DFT results

optB88-vdW gives tetragonal WO$_3$ in P4/nmm (+4.5% shear strain between [001] and [110]) a calculated band gap of 0.56 eV. In experiments on unstrained WO3 (P21/c), the band gap is 2.7 eV (indirect). HSE06 predicts that VRh in Cmmm (+1.6% uniaxial strain along [001]) has a density of states within about 0.2 eV of the Fermi level of 0.212 states/eV per atom, a mean Fermi velocity of 4.381 10⁵ m/s, an energy relative to the unstrained cell of 3.685 meV/atom and a uniaxial stress, positive in tension of 5.576 GPa. PET-OMAD-S (machine-learned potential) gives tetragonal SiS$_2$ in I$\bar{4}$2d a mean lattice thermal conductivity at 300 K of 8.910 W/(m K), a lattice thermal conductivity across the c axis at 300 K of 8.009 W/(m K), a lattice thermal conductivity along the c axis at 300 K of 10.71 W/(m K) and a mean lattice thermal conductivity at 300 K with a single isotope of each element of 9.025 W/(m K). r2SCAN gives C54 TiGe$_2$ a lowest optical phonon at the zone centre (negative if imaginary) of 98.98 cm⁻¹. PET-OMat-S (machine-learned potential) gives Ga$_2$Al$_2$P$_3$Sb in C2 (at 1.5 GPa) a lowest optical phonon at the zone centre (negative if imaginary) of 86.32 cm⁻¹. MACE-MPA-0 (machine-learned potential) predicts that In$_3$AlO$_6$ in R3 (remark: without LO-TO splitting) has a top optical phonon of 607 cm-1. r2SCAN+SOC gives Ca$_2$N$_2$S in C2/c an energy of formation of -1.29 eV/atom. PBEsol gives YInSc$_2$Te$_2$ in P4mm a volume of 25.5 Å³/atom. LDA predicts that BaSrAl$_4$O$_8$ in P1 has an energy of formation of -3.40 eV/atom. TPSS gives CoRh$_2$Pt in I$\bar{4}$m2 (remark: doubtful: it includes the strain energy of another functional's geometry) an energy of formation of 0.00 eV/atom. HSE06 gives VSe in P6$_3$/mmc (remark: not the ground state) a largest spin moment on one atom of 2.738 μB. vdW-DF-cx gives CsVSe2 in C2/c a density of states within about 0.2 eV of the Fermi level of 0.615 states/eV per atom, a spin polarisation near the Fermi level of -58.30 % and a largest spin moment on one atom of 0.567 μB. PBEsol+D3(BJ) gives CdZn$_5$S$_4$Se$_2$ in P3m1 (+6.75% shear strain between [0001] and [11-20]) an energy relative to the unstrained cell of 6.604 meV/atom and a shear stress of 1.518 GPa. PBEsol gives MgRh2AgB in P4/mmm a bulk modulus of 166 GPa. PET-OMat-S (machine-learned potential) gives Ta2PtPd in Cmmm (+1.5% biaxial strain in the (001) plane, other dimensions held) a lowest optical phonon at the zone centre (negative if imaginary) of 63.23 cm⁻¹. r2SCAN gives NiAs-type MgSe (-1.5% biaxial strain in the (0001) plane) a strain normal to the (0001) plane of 0.571 %. PBEsol gives MgGeP2 in I-42d an energy of formation of -0.30 eV/atom. MACE-MPA-0 (machine-learned potential) predicts that La$_2$CoRh$_2$Ni in C2/m (+0.8% uniaxial strain along [010]) has an energy relative to the unstrained cell of 0.383 meV/atom and a uniaxial stress, positive in tension of 0.855 GPa. HSE06 gives TaCu$_2$In in Fm$\bar{3}$m (+1% biaxial strain in the (110) plane) a volume of 15.6 Å³/atom. PET-OMat-S (machine-learned potential) gives Ti$_6$Mn$_3$Al$_2$Tl in Cmmm (on the lattice of Ti6Mn3TlIn2) a lowest optical phonon at the zone centre (negative if imaginary) of 84.03 cm⁻¹. r2SCAN predicts that BiSb$_3$O$_8$ in C2 (+3% biaxial strain in the (001) plane) has a volume of 13.4 Å³/atom. r2SCAN gives chalcopyrite AgAlSe$_2$ a static permittivity of 8.4. HSE06 predicts that MoWSi4 in Cmmm (on the lattice of MoWGe4) (remark: without LO-TO splitting) has a top optical phonon of 386 cm-1. LDA predicts that Ti4N5 in I4/m has a volume of 9.7 Å³/atom.